Computed values

Zr₄AgCu(100) surface in C2/m (d_slab = 22.7 Å) was studied in PBEsol, where its γ_surf equals 2.32 J m⁻². Within LDA, a slab cut parallel to the (100) plane of RuCo₂ (~9 Å thick ({10-12} of the parent hexagonal lattice)) is found to have a magnetic moment of 0.86 Bohr magnetons per atom. Within PBEsol, CuPt-ordered GaP₀.₅As₀.₅(112̄0) surface (d_slab = 5.9 Å) is found to have a CBM depth below vacuum of 4.98 eV. ordered Ge₀.₅Si₀.₅O₂(010) surface in P2₁/c (d_slab = 8.6 Å) was studied in HSE06@PBE, where its theoretical band gap equals 4.89 eV. NiAs-type IrSn(112̄0) surface (d_slab = 4.0 Å) was studied in PBE, where its γ_surf equals 1.41 J m⁻². Within PBEsol, As substituting for Si (site 2 of 4) in Ge3Si7 in Imm2 (14.3% As) is found to have a theoretical gap between the highest occupied and lowest unoccupied levels of 0.000 eV. Within PBE, the (100) surface of LaCu2Sn2 in P4/nmm (4.5 Å film) (remark: doubtful) is found to have a density of states N(E) averaged over approximately EF ± 0.2 eV of 0.358 states/eV per atom. Within LAK, Ti₅Nb₂C₃N₄ in R3m (remark: doubtful: it includes the strain energy of another functional's geometry) is found to have a ΔEf of -1.30 eV atom⁻¹. Within r²SCAN, a Ge_As center in ordered Ta₀.₅Nb₀.₅As₀.₅P₀.₅ in Imm2 (1 out of 9) is found to have a density of states N(E) averaged over approximately EF ± 0.4 eV of 0.226 states/eV per atom. Within LDA, chalcopyrite silver aluminum telluride(110) surface (d_slab = 6.6 Å) is found to have an ionisation energy of 5.58 eV. Within r²SCAN, the (100) surface of Fe4Co in C2/m (6.9 Å film) (remark: doubtful: it includes the strain energy of another functional's geometry) is found to have a γ_surf of 3.41 J m⁻². Within rSCAN, a neutral Va_Pb center in Au₂Pb in I4₁/amd (Pb-rich chemical potentials, 24 atoms per supercell, biaxial ε∥ = -0.8% in (001)) is found to have a defect formation enthalpy ΔHf of 0.71 eV. Within PBE, a neutral Va_Si center (next to 4 Pt, 3 Si and 3 Zr) in ZrPtSi₂ in Pmn2₁ (calculated in a cell of 32 atoms) is found to have a density of states N(E) averaged over approximately EF ± 0.4 eV of 0.358 states/eV per atom. Within WC, a nanosheet of ZrSnS₂TeSe (remark: doubtful: it includes the strain energy of another functional's geometry) is found to have a mixing energy relative to isostructural ZrSnS₂Se₂ and ZrSnS₂Te₂ sheets of 0.617 meV atom⁻¹. A neutral Va_Y center in cubic Laves phase yttrium dialuminide (48-site supercell, μ_Y at the Y-rich limit) was studied in r²SCAN, where its defect formation enthalpy ΔHf equals 2.56 eV. HfWO₄(010) surface in Cmmm (d_slab = 10.5 Å) was studied in r²SCAN, where its density of states N(E) averaged over approximately EF ± 0.2 eV equals 0.653 states/eV per atom.